{"compound": "tetragonal Al2InBN4", "space_group": "P-42m, tetragonal", "system": "+3% biaxial strain in the (001) plane, other dimensions held", "method": "CHGNet 0.3.0 (machine-learned potential)", "strain energy per atom [meV atom⁻¹]": 24.43, "average in-plane normal stress (+ tensile, − compressive) [GPa]": 11.31}
{"compound": "RhAsSe", "space_group": "P213", "system": "-0.75% biaxial strain in the (111) plane", "method": "DFT-PBEsol", "strain energy per atom [meV atom⁻¹]": 1.667, "average in-plane normal stress (+ tensile, − compressive) [GPa]": -2.083}
{"compound": "moganite (SiO2)", "space_group": "C2/c", "system": "+3% biaxial strain in the (100) plane", "method": "PET-OMat-S (machine-learned potential)", "remark": "doubtful", "strain energy per atom [meV atom⁻¹]": 3.949, "average in-plane normal stress (+ tensile, − compressive) [GPa]": 1.539}
{"compound": "trigonal PtSnS4", "space_group": "P-3m1, trigonal", "system": "+4.5% uniaxial strain along [1-100], other dimensions held", "method": "r2SCAN+D3(BJ)", "strain energy per atom [meV atom⁻¹]": 20.80, "applied uniaxial stress (σ > 0 for tension) [GPa]": 6.954}
{"compound": "orthorhombic CN", "space_group": "Pnnm, orthorhombic", "system": "-0.5% biaxial strain in the (010) plane", "method": "DFT-PBEsol", "strain energy per atom [meV atom⁻¹]": 1.066, "average in-plane normal stress (+ tensile, − compressive) [GPa]": -5.187}
{"compound": "YSH", "space_group": "P63/mmc", "system": "+2% biaxial strain in the (11-20) plane, other dimensions held", "method": "SCAN+rVV10", "strain energy per atom [meV atom⁻¹]": 7.194, "average in-plane normal stress (+ tensile, − compressive) [GPa]": 4.399}
{"compound": "RhPtNiAl3", "space_group": "P3m1", "system": "-4.5% biaxial strain in the (0001) plane", "method": "MACE-MPA-0 (machine-learned potential)", "strain energy per atom [meV atom⁻¹]": 58.74, "average in-plane normal stress (+ tensile, − compressive) [GPa]": -15.79}
{"compound": "IO2F", "space_group": "Cc", "system": "+3% biaxial strain in the (010) plane", "method": "r2SCAN+D3(BJ)", "remark": "doubtful: it relaxed to a cell whose proportions differ from the given one's by over 8%", "strain energy per atom [meV atom⁻¹]": 3.225, "average in-plane normal stress (+ tensile, − compressive) [GPa]": 1.039}
{"compound": "rhombohedral zinc germanium nitride (ZnGeN2)", "space_group": "R-3m, rhombohedral", "system": "+1% biaxial strain in the (10-10) plane", "method": "SevenNet-l3i5 (machine-learned potential)", "strain energy per atom [meV atom⁻¹]": 1.091, "average in-plane normal stress (+ tensile, − compressive) [GPa]": 0.100}
{"compound": "tetragonal AlIn2N3", "space_group": "I-4m2, tetragonal", "system": "+0.75% biaxial strain in the (001) plane", "method": "DFT (r2SCAN)", "strain energy per atom [meV atom⁻¹]": 0.780, "average in-plane normal stress (+ tensile, − compressive) [GPa]": 1.320}
{"compound": "rutile-type ZrO2", "space_group": "P42/mnm", "system": "+1% biaxial strain in the (001) plane", "method": "DFT (r2SCAN)", "strain energy per atom [meV atom⁻¹]": 2.528, "average in-plane normal stress (+ tensile, − compressive) [GPa]": 3.402}
{"compound": "monoclinic TiAg2BaF8", "space_group": "P2/m, monoclinic", "system": "+0.75% biaxial strain in the (100) plane", "method": "PBEsol+U", "strain energy per atom [meV atom⁻¹]": 0.504, "average in-plane normal stress (+ tensile, − compressive) [GPa]": 0.713}